Calculated properties

| Compound | System | Theory | Remark | Result |
|---|---|---|---|---|
| aluminum arsenide (AlAs) | H interstitial, charge +1 | HSE06 hybrid DFT | - | nearest-neighbor H–As distance 1.54 Å; nearest-neighbor H–Al distance 1.84 Å; 2nd to 3rd shortest H–Al interatomic distance 3.15 Å; d(H–Al) for the 4th nearest Al atom 3.18 Å; separation of hydrogen from its 2nd nearest neighbouring arsenic atom 3.20 Å; H–As distance (3rd to 4th nearest As atoms) 3.24 Å |
| gallium arsenide (GaAs) | H interstitial, charge +1 | HSE06 hybrid DFT | from a small supercell, whose images affect the defect strongly | nearest-neighbor H–As distance 1.53 Å; nearest-neighbor H–Ga distance 1.87 Å; distance from H to each of its 2nd to 4th closest Ga neighbours 3.15 Å; distance from H to each of its 2nd to 4th closest As neighbours 3.23 Å |